DFT results

RPBE run on tungsten silicide (WSi2) (space group I4/mmm), W-Si divacancy (remark: the same calculation in r2SCAN missed its lab check on diffusion in compounds; uses lower magnetic states in which it wasn't relaxed; may not be converged with the cell's size) finished: effective E_f of the defect in stoichiometric material at 300 °C = 3.12 eV
RPBE run on V_Mo at C11b MoSi2(101) surfaces terminated by Si, ideal cut, lowest-energy termination (remark: not checked against measurements; its lowest form is Si vacancy plus Si on Mo's site; may depend on the cell's size; uses lower magnetic states in which it wasn't relaxed; this ideal face wouldn't be stable in equilibrium; may not be converged with the cell's size) finished: effective formation energy (stoichiometric bulk reference, 300 °C) = 0.60 eV